DFT results

We ran PBE0-D3(BJ)//ωB97X-D3(BJ) on the gas-phase dissociative electron attachment e⁻ + Rh(acac)3 → Rh(acac)2⁻ + acac (acac: acetylacetonato) (remark: not checked against measurements) and found that its E_th (thermochemical, 0 K) is 1.44 eV.

When the electron-induced dipolar dissociation of gaseous HfHF₂ into F⁻ and HfHF⁺ is calculated with B2GP-PLYP-D3(BJ)//ωB97X-D3(BJ) (remark: not checked against measurements), the E_th (thermochemical, 0 K) is 10.84 eV.

When the gas-phase ion-pair formation e⁻ + Ti(allyl)Cl3 → TiCl3⁻ + allyl⁺ + e⁻ is calculated with r2SCAN-D4//ωB97X-D3(BJ) (remark: not checked against measurements), the E_th (thermochemical, 0 K) is 8.31 eV.

When the gas-phase dissociative ionization e⁻ + ZrCl4(NHMe2) → ZrCl3(NHMe2) + Cl⁺ + 2 e⁻ is calculated with PBE0-D3(BJ)//ωB97X-D3(BJ) (remark: not checked against measurements), the E_th (thermochemical, 0 K) is 17.64 eV.

When the gas-phase ion-pair formation e⁻ + tBuOH → OtBu⁺ (rearranged) + H⁻ + e⁻ (parent molecule: tert-butanol) is calculated with B2GP-PLYP-D3(BJ)//ωB97X-D3(BJ) (remark: not checked against measurements), the E_th (thermochemical, 0 K) is 9.72 eV.

We ran ωB97M-V//ωB97X-D3(BJ) on gas-phase dissociative attachment (e + AlCl(OSiH₃) → SiH₃O⁻ + AlCl) (remark: not checked against measurements) and found that its E_th (thermochemical, 0 K) is 0.30 eV.

We ran ωB97M-V//ωB97X-D3(BJ) on the gas-phase dissociative electron attachment e⁻ + YCl3(NH3) → YCl2(NH3)⁻ + Cl (remark: not checked against measurements) and found that its E_th (thermochemical, 0 K) is 4.80 eV.

We ran PBE0-D3(BJ)//ωB97X-D3(BJ) on gas-phase dissociative attachment (e + SiCl₃(OAc) → OAc⁻ + SiCl₃) (remark: not checked against measurements) and found that its E_th (thermochemical, 0 K) is 1.63 eV.

When the electron-induced dipolar dissociation of gaseous MoOClBr into Cl⁻ and MoOBr⁺ is calculated with PBE0-D3(BJ)//ωB97X-D3(BJ) (remark: not checked against measurements), the E_th (thermochemical, 0 K) is 9.08 eV.

When the gas-phase dissociative ionization e⁻ + Bi(NMe2) → Bi⁺ + NMe2 + 2 e⁻ is calculated with ωB97M-V//ωB97X-D3(BJ) (remark: not checked against measurements; a ground state's spin is unsure; an atom's spin-orbit lowering may be too small), the E_th (thermochemical, 0 K) is 8.78 eV.

When the gas-phase ion-pair formation e⁻ + GaCl(NMe2)2 → Ga(NMe2)2⁺ + Cl⁻ + e⁻ is calculated with r2SCAN-D4//ωB97X-D3(BJ) (remark: not checked against measurements), the E_th (thermochemical, 0 K) is 7.20 eV.

We ran ωB97M-V//ωB97X-D3(BJ) on the Ru(O)H⁻ + H dissociation channel of electron attachment to an isolated Ru(O)H₂ molecule (remark: not checked against measurements; a ground state's spin is unsure) and found that its E_th (thermochemical, 0 K) is 1.37 eV.

We ran ωB97M-V//ωB97X-D3(BJ) on the gas-phase dissociative electron attachment e⁻ + MoH2Cl4 → MoHCl4⁻ + H (remark: not checked against measurements; the neutral has a lower form) and found that its E_th (thermochemical, 0 K) is -2.27 eV.

When the gas-phase dissociative electron attachment e⁻ + BCl2(OSiMe3) → BCl(OSiMe3)⁻ (as loosely held pieces) + Cl is calculated with r2SCAN-D4//ωB97X-D3(BJ) (remark: not checked against measurements), the E_th (thermochemical, 0 K) is 4.14 eV.

When the PH₂⁺ + NH₂ + 2e⁻ channel in electron ionization of gas-phase PH₂(NH₂) is calculated with PBE0-D3(BJ)//ωB97X-D3(BJ) (remark: not checked against measurements), the E_th (thermochemical, 0 K) is 13.12 eV.

When the gas-phase dissociative ionization e⁻ + WF5(OEt) → WF5⁺ + OEt + 2 e⁻ is calculated with ωB97M-V//ωB97X-D3(BJ) (remark: not checked against measurements; a structure keeps a stray imaginary mode), the E_th (thermochemical, 0 K) is 12.91 eV.

When the process InCl₂(OCH₂CF₃)(g) + e⁻ → InCl₂(g) + OCH₂CF₃⁺(g, rearranged) + 2e⁻ is calculated with PBE0-D3(BJ)//ωB97X-D3(BJ) (remark: not checked against measurements), the E_th (thermochemical, 0 K) is 10.84 eV.

When the gas-phase electron-impact dissociative ionization MoH₂F + e⁻ → MoH₂⁺ (rearranged) + F + 2e⁻ is calculated with ωB97M-V//ωB97X-D3(BJ) (remark: not checked against measurements), the E_th (thermochemical, 0 K) is 12.23 eV.

When the gas-phase dissociative ionization e⁻ + Fe(CO)4(SMe2) → Fe(CO)4⁺ + Me2S + 2 e⁻ is calculated with PBE0-D3(BJ)//ωB97X-D3(BJ) (remark: not checked against measurements; the double hybrid and the other functionals disagree; a ground state's spin is unsure), the E_th (thermochemical, 0 K) is 8.48 eV.

We ran B2GP-PLYP-D3(BJ)//ωB97X-D3(BJ) on the dissociation of an isolated CHFBrI molecule into CFBrI and H⁻ upon capture of a free electron (remark: not checked against measurements) and found that its E_th (thermochemical, 0 K) is 3.46 eV.

We ran r2SCAN-D4//ωB97X-D3(BJ) on the gas-phase ion-pair formation e⁻ + SiF4(thf) → SiF4⁻ + THF⁺ + e⁻ (thf: tetrahydrofuran) (remark: not checked against measurements) and found that its E_th (thermochemical, 0 K) is 9.40 eV.

We ran ωB97M-V//ωB97X-D3(BJ) on dissociative electron capture by gaseous C₂F₆ to give CF₃⁻ and CF₃ (parent molecule: hexafluoroethane) (remark: not checked against measurements) and found that its E_th (thermochemical, 0 K) is 2.39 eV.

We ran PBE0-D3(BJ)//ωB97X-D3(BJ) on gas-phase ion-pair production with cation rearrangement (e⁻ + MoHF₅ → MoHF₄⁺ + F⁻ + e⁻) (remark: not checked against measurements; lacks the spin-orbit correction) and found that its E_th (thermochemical, 0 K) is 9.43 eV.

When the gas-phase DI channel e⁻ + IrH₂Cl → 2e⁻ + IrHCl⁺ + H is calculated with PBE0-D3(BJ)//ωB97X-D3(BJ) (remark: not checked against measurements), the E_th (thermochemical, 0 K) is 11.99 eV.